Calculated properties

Formula  System  Theory  Remark  Result
reaction Ni(CH2CHCH2)(Cp)* + H* → Ni(CH2CHCH2)* + CpH* on Ni-terminated δ-Ni2Si(100) (axes b < a < c)  -  harmonic transition-state theory on r2SCAN+rVV10//rev-vdW-DF2  the same calculation in rev-vdW-DF2 missed its lab check on barriers  base-10 logarithm of the per-site forward rate constant in s⁻¹ at 200 °C and unit coverages 6.2; base-10 logarithm of the per-site forward rate constant in s⁻¹ at 300 °C and unit coverages 7.3; base-10 logarithm of the per-site forward rate constant in s⁻¹ at 400 °C and unit coverages 8.1; log10 kb (s⁻¹ per site, unit coverages) at 300 °C 4.0
formation of Me-amd* and O* from CH3NC(CH3)(O)NCH3* on the (111) surface of nickel  Me-amd: N,N'-dimethylacetamidinate  harmonic transition-state theory on RPBE//rev-vdW-DF2  -  log10(k1/s⁻¹), forward step, T = 200 °C 8.6; log10(k1/s⁻¹), forward step, T = 300 °C 9.5; log10(k1/s⁻¹), forward step, T = 400 °C 10.1; log10 kb (s⁻¹ per site, unit coverages) at 300 °C -4.3
Al(CH3)2ClI* → Al(CH3)ClI* + CH3* on Al-terminated θ-CuAl2(001)  -  harmonic transition-state theory on r2SCAN+rVV10//rev-vdW-DF2  the same calculation in rev-vdW-DF2 missed its lab check on barriers  log10(k1/s⁻¹), forward step, T = 200 °C 9.8; log10(k1/s⁻¹), forward step, T = 300 °C 10.1; log10(k1/s⁻¹), forward step, T = 400 °C 10.3; log10 kb (s⁻¹ per site, unit coverages) at 300 °C 8.4
reaction C5H6* → C5H5* + H* on the Mo(321) surface  -  harmonic transition-state theory on r2SCAN+rVV10//rev-vdW-DF2  the same calculation in rev-vdW-DF2 missed its lab check on barriers  log10(k1/s⁻¹), forward step, T = 200 °C 10.1; log10(k1/s⁻¹), forward step, T = 300 °C 10.7; log10(k1/s⁻¹), forward step, T = 400 °C 11.1; log10 kb (s⁻¹ per site, unit coverages) at 300 °C -0.6; base-10 logarithm of the reactive sticking coefficient at 300 °C 0.0
reaction Co(tmeda)Cl* → Co(tmeda)* + Cl* on Co/Si-terminated CoSi(100)  tmeda: tetramethylethylenediamine  harmonic transition-state theory on RPBE//rev-vdW-DF2  -  log10(k1/s⁻¹), forward step, T = 200 °C 10.1; log10(k1/s⁻¹), forward step, T = 300 °C 10.6; log10(k1/s⁻¹), forward step, T = 400 °C 11.0; log10 kb (s⁻¹ per site, unit coverages) at 300 °C 12.0
elementary step *SiH3Cl → *SiH2Cl + *H on tetragonal-phase MoSi2(110) with mixed Mo/Si termination  -  harmonic transition-state theory on optB88-vdW//rev-vdW-DF2  the same calculation in rev-vdW-DF2 missed its lab check on barriers; it probably has a faster way to split  log10(k1/s⁻¹), forward step, T = 200 °C 11.3; log10(k1/s⁻¹), forward step, T = 300 °C 11.6; log10(k1/s⁻¹), forward step, T = 400 °C 11.8; log10 kb (s⁻¹ per site, unit coverages) at 300 °C 11.9; base-10 logarithm of the reactive sticking coefficient at 300 °C 0.0
the reaction C6H6* + O* → cyclo[CCHCHCHCHCH]* + OH* on Ir(111)  -  harmonic transition-state theory on RPBE//rev-vdW-DF2  -  base-10 logarithm of the per-site forward rate constant in s⁻¹ at 200 °C and unit coverages -5.3; base-10 logarithm of the per-site forward rate constant in s⁻¹ at 300 °C and unit coverages -2.0; base-10 logarithm of the per-site forward rate constant in s⁻¹ at 400 °C and unit coverages 0.4; log10 kb (s⁻¹ per site, unit coverages) at 300 °C 4.3
hydrogen transfer to the surface (SiH3Cl* → SiH2Cl* + H*) on Si-terminated C54-TiSi2(111) with an initial Cl adatom density of 10.3 nm⁻²  cell cross-section 1.36 nm^2  harmonic transition-state theory on r2SCAN+rVV10//rev-vdW-DF2  the same calculation in rev-vdW-DF2 missed its lab check on clean surfaces' barriers; the surface itself rearranges; the layer rearranges into a lower form than its reference; the layer has a lower arrangement that the search missed; counts from the reactant's rearranged layer; the top may be too high, as its layer is in a higher form than the reactant's; may include a further rebuilding of the surface  log10(k1/s⁻¹), forward step, T = 200 °C -3.7; log10(k1/s⁻¹), forward step, T = 300 °C -1.2; log10(k1/s⁻¹), forward step, T = 400 °C 0.7
breakdown of CCN already adsorbed on Si-terminated CoSi2(111) into CN* and adsorbed C  -  harmonic transition-state theory on rev-vdW-DF2  this method missed its lab check on barriers  log10(k1/s⁻¹), forward step, T = 200 °C 0.6; log10(k1/s⁻¹), forward step, T = 300 °C 2.7; log10(k1/s⁻¹), forward step, T = 400 °C 4.2
the reaction SiClI2* → SiClI* + I* on Si-terminated TaSi2(10-12)  -  harmonic transition-state theory on rev-vdW-DF2  this method missed its lab check on barriers  log10(k1/s⁻¹), forward step, T = 200 °C 11.7; log10(k1/s⁻¹), forward step, T = 300 °C 11.8; log10(k1/s⁻¹), forward step, T = 400 °C 12.0
reaction Ru(EtCp)(dmpd)* + O* → Ru(cyclo[C(CHCH3)CHCHCHCH])(dmpd)* + OH* on Ru(0001) precovered with 5.0 O per nm²  1.59 nm² cell, dmpd: 2,4-dimethylpentadienyl  harmonic transition-state theory on rev-vdW-DF2  this method missed its lab check on clean surfaces' barriers; no saddle, and the path may rise further; may be too fast, as any rise to the separated fragments isn't counted  base-10 logarithm of the per-site forward rate constant in s⁻¹ at 200 °C and unit coverages -0.5; base-10 logarithm of the per-site forward rate constant in s⁻¹ at 300 °C and unit coverages 1.8; base-10 logarithm of the per-site forward rate constant in s⁻¹ at 400 °C and unit coverages 3.4
reaction Rh(acac)2* + O* → Rh(acac)* + CH3C(O)2CHC(CH3)O* on Rh(111)  acac: acetylacetonate  harmonic transition-state theory on rev-vdW-DF2  this method missed its lab check on barriers; close to its periodic image, so may depend on the cell's size; DFT didn't follow the whole path  base-10 logarithm of the per-site forward rate constant in s⁻¹ at 200 °C and unit coverages -9.0; base-10 logarithm of the per-site forward rate constant in s⁻¹ at 300 °C and unit coverages -4.8; base-10 logarithm of the per-site forward rate constant in s⁻¹ at 400 °C and unit coverages -1.8; log10 kb (s⁻¹ per site, unit coverages) at 300 °C 7.9
AlH3Cl* → AlH3* + Cl* on Al/Co-terminated CoAl(110)  -  harmonic transition-state theory on RPBE//rev-vdW-DF2  -  log10(k1/s⁻¹), forward step, T = 200 °C 10.6; log10(k1/s⁻¹), forward step, T = 300 °C 11.0; log10(k1/s⁻¹), forward step, T = 400 °C 11.3; log10 kb (s⁻¹ per site, unit coverages) at 300 °C 10.6
*Ta(CO)4 → *Ta(CO)3 + *CO on the Al-terminated (110) facet of Al3Ta  -  harmonic transition-state theory on optB88-vdW//rev-vdW-DF2  the same calculation in rev-vdW-DF2 missed its lab check on barriers  log10(k1/s⁻¹), forward step, T = 200 °C 7.9; log10(k1/s⁻¹), forward step, T = 300 °C 8.8; log10(k1/s⁻¹), forward step, T = 400 °C 9.5; log10 kb (s⁻¹ per site, unit coverages) at 300 °C 9.7
dissociation of adsorbed SiCl3N(CH3)2 into SiCl2N(CH3)2* and Cl* on Si-terminated NiSi2(111)  -  harmonic transition-state theory on RPBE//rev-vdW-DF2  the reactant is unbound in this method, so this means little  log10(k1/s⁻¹), forward step, T = 200 °C -2.3; log10(k1/s⁻¹), forward step, T = 300 °C 0.1; log10(k1/s⁻¹), forward step, T = 400 °C 1.8
dissociation of adsorbed CH3N into CH2N* and H* on Si-terminated NbSi2(10-12)  -  harmonic transition-state theory on optB88-vdW//rev-vdW-DF2  the same calculation in rev-vdW-DF2 missed its lab check on barriers; the surface itself rearranges  log10(k1/s⁻¹), forward step, T = 200 °C 4.2; log10(k1/s⁻¹), forward step, T = 300 °C 5.7; log10(k1/s⁻¹), forward step, T = 400 °C 6.8; log10 kb (s⁻¹ per site, unit coverages) at 300 °C 7.1
CH3CH2CH2* → CH3CHCH2* + H* on Al/Ir-terminated IrAl(110)  -  harmonic transition-state theory on optB88-vdW//rev-vdW-DF2  the same calculation in rev-vdW-DF2 missed its lab check on barriers  log10(k1/s⁻¹), forward step, T = 200 °C 6.5; log10(k1/s⁻¹), forward step, T = 300 °C 7.6; log10(k1/s⁻¹), forward step, T = 400 °C 8.4; log10 kb (s⁻¹ per site, unit coverages) at 300 °C 2.1
reaction Hf(N(CH3)2)* + H* → Hf* + HN(CH3)2* on Si-terminated HfSi(210) (axes b < c < a)  -  harmonic transition-state theory on r2SCAN+rVV10//rev-vdW-DF2  the same calculation in rev-vdW-DF2 missed its lab check on barriers; a lower minimum lies just before the saddle; only an estimate, as no saddle converged  base-10 logarithm of the per-site forward rate constant in s⁻¹ at 200 °C and unit coverages -3.4; base-10 logarithm of the per-site forward rate constant in s⁻¹ at 300 °C and unit coverages -0.5; base-10 logarithm of the per-site forward rate constant in s⁻¹ at 400 °C and unit coverages 1.5
elementary step AlH2(CH3)* → AlH2* + CH3* on Al-terminated γ-phase TiAl(110)  -  harmonic transition-state theory on rev-vdW-DF2  this method missed its lab check on barriers  log10(k1/s⁻¹), forward step, T = 200 °C 2.4; log10(k1/s⁻¹), forward step, T = 300 °C 4.1; log10(k1/s⁻¹), forward step, T = 400 °C 5.3; log10 kb (s⁻¹ per site, unit coverages) at 300 °C 8.5; base-10 logarithm of the reactive sticking coefficient at 300 °C 0.0
CH3CH2OH(ads) → CH3CH2O(ads) + H(ads) on the Co(0001) surface  -  harmonic transition-state theory on optB88-vdW//rev-vdW-DF2  the same calculation in rev-vdW-DF2 missed its lab check on barriers  log10(k1/s⁻¹), forward step, T = 200 °C 6.2; log10(k1/s⁻¹), forward step, T = 300 °C 7.3; log10(k1/s⁻¹), forward step, T = 400 °C 8.1; log10 kb (s⁻¹ per site, unit coverages) at 300 °C 0.2; base-10 logarithm of the reactive sticking coefficient at 300 °C -3.2
reaction Ru(EtCp)2* + H* → Ru(EtCp)* + EtCpH* on Al-terminated RuAl(100)  EtCpH: 1-ethylcyclopentadiene  harmonic transition-state theory on optB88-vdW//rev-vdW-DF2  the same calculation in rev-vdW-DF2 missed its lab check on barriers; only an estimate, as no saddle converged  base-10 logarithm of the per-site forward rate constant in s⁻¹ at 200 °C and unit coverages -10.6; base-10 logarithm of the per-site forward rate constant in s⁻¹ at 300 °C and unit coverages -6.6; base-10 logarithm of the per-site forward rate constant in s⁻¹ at 400 °C and unit coverages -3.8; log10 kb (s⁻¹ per site, unit coverages) at 300 °C -21.8
the reaction SiH3N(CH3)2* → SiH2N(CH3)2* + H* on Si-terminated MnP-type RhSi(011) (axes b < a < c)  -  harmonic transition-state theory on rev-vdW-DF2  this method missed its lab check on barriers; it probably has a faster way to split  log10(k1/s⁻¹), forward step, T = 200 °C 12.8; log10(k1/s⁻¹), forward step, T = 300 °C 12.9; log10(k1/s⁻¹), forward step, T = 400 °C 12.9; log10 kb (s⁻¹ per site, unit coverages) at 300 °C 5.4; base-10 logarithm of the reactive sticking coefficient at 300 °C 0.0
CH3C(CH2)CH2* → CH3C(CH)CH2* + H* on Al/Ni-terminated NiAl(110)  -  harmonic transition-state theory on RPBE//rev-vdW-DF2  -  log10(k1/s⁻¹), forward step, T = 200 °C 2.1; log10(k1/s⁻¹), forward step, T = 300 °C 3.8; log10(k1/s⁻¹), forward step, T = 400 °C 5.1; log10 kb (s⁻¹ per site, unit coverages) at 300 °C 7.2
the reaction Rh(CH2CHCH2)* → Rh* + CH2CHCH2* on Al/Rh-terminated RhAl(110)  -  harmonic transition-state theory on RPBE//rev-vdW-DF2  DFT didn't follow the whole path  log10(k1/s⁻¹), forward step, T = 200 °C -0.5; log10(k1/s⁻¹), forward step, T = 300 °C 1.9; log10(k1/s⁻¹), forward step, T = 400 °C 3.5; log10 kb (s⁻¹ per site, unit coverages) at 300 °C 6.2
*Ti(NH2)Cl4 + *H → *Ti(NH2)Cl3 + *HCl on the mixed N/Ti-terminated TiN(100) surface  -  harmonic transition-state theory on optB88-vdW//rev-vdW-DF2  the same calculation in rev-vdW-DF2 missed its lab check on barriers; only an estimate, as no saddle converged; a reactant or product has no intact minimum  base-10 logarithm of the per-site forward rate constant in s⁻¹ at 200 °C and unit coverages -4.4; base-10 logarithm of the per-site forward rate constant in s⁻¹ at 300 °C and unit coverages -1.2; base-10 logarithm of the per-site forward rate constant in s⁻¹ at 400 °C and unit coverages 1.0
surface reaction Al(acac)I2(ads) → AlI2(ads) + acac(ads) on Al3Sc(111) with Al/Sc termination  acac: acetylacetonate  harmonic transition-state theory on rev-vdW-DF2  this method missed its lab check on barriers  log10(k1/s⁻¹), forward step, T = 200 °C 6.4; log10(k1/s⁻¹), forward step, T = 300 °C 7.7; log10(k1/s⁻¹), forward step, T = 400 °C 8.7; log10 kb (s⁻¹ per site, unit coverages) at 300 °C 10.2; base-10 logarithm of the reactive sticking coefficient at 300 °C 0.0
surface reaction SiH3SiH_ads → SiH3_ads + SiH_ads at the Ni/Si-terminated (111) surface of NiSi  -  harmonic transition-state theory on RPBE//rev-vdW-DF2  the surface itself rearranges  log10(k1/s⁻¹), forward step, T = 200 °C 8.5; log10(k1/s⁻¹), forward step, T = 300 °C 9.2; log10(k1/s⁻¹), forward step, T = 400 °C 9.6; log10 kb (s⁻¹ per site, unit coverages) at 300 °C 0.7
the reaction WO2Cl2* + SiI3* → WO2Cl* + SiClI3* on Si-terminated tetragonal WSi2(112)  -  harmonic transition-state theory on optB88-vdW//rev-vdW-DF2  the same calculation in rev-vdW-DF2 missed its lab check on barriers; only an estimate, as no saddle converged; further bonds break past the saddle  base-10 logarithm of the per-site forward rate constant in s⁻¹ at 200 °C and unit coverages -0.3; base-10 logarithm of the per-site forward rate constant in s⁻¹ at 300 °C and unit coverages 1.9; base-10 logarithm of the per-site forward rate constant in s⁻¹ at 400 °C and unit coverages 3.5
the reaction WO3* → WO2* + O* on W(110)  -  harmonic transition-state theory on rev-vdW-DF2  this method missed its lab check on barriers  log10(k1/s⁻¹), forward step, T = 200 °C 7.1; log10(k1/s⁻¹), forward step, T = 300 °C 8.0; log10(k1/s⁻¹), forward step, T = 400 °C 8.6; log10 kb (s⁻¹ per site, unit coverages) at 300 °C -0.6; base-10 logarithm of the reactive sticking coefficient at 300 °C 0.0
the reaction MoO(NH2)Cl4* → MoO(HCl)(NH)Cl3* on Mo/N-terminated β-Mo2N(001)  -  harmonic transition-state theory on rev-vdW-DF2  this method missed its lab check on barriers  log10(k1/s⁻¹), forward step, T = 200 °C -3.7; log10(k1/s⁻¹), forward step, T = 300 °C -0.7; log10(k1/s⁻¹), forward step, T = 400 °C 1.5; log10 of the reverse rate constant in s⁻¹ at 300 °C 6.2